K₃RbHgP₂ (R3m) by PET-MAD-S 1.6 (machine-learned potential) => shear modulus (VRH average) 6.79 GPa, E_Hill 18.06 GPa, single-crystal elastic constant C11 28.33 GPa, single-crystal elastic constant C12 12.48 GPa, single-crystal elastic constant C13 10.39 GPa, single-crystal elastic constant C33 37.46 GPa